Simulation summary

According to HSE06 on r²SCAN geometries, an In atom (bonded to 5 O; to 6 O without the defect; 2.41 Å from the defect) at an O vacancy (charge 0; the missing O was bonded to 3 In and 1 Ga; nearest metals In at 1.7 Å, Ga at 1.8 Å, In at 2.4 Å, In at 2.6 Å and Zn at 3.3 Å) in amorphous InGaZnO4 of low density (5.53 g/cm³) (remark: such values missed their lab check, which had only other elements; a learned potential made the glass) has a quadrupole coupling C_Q of ¹¹⁵In of -212 MHz.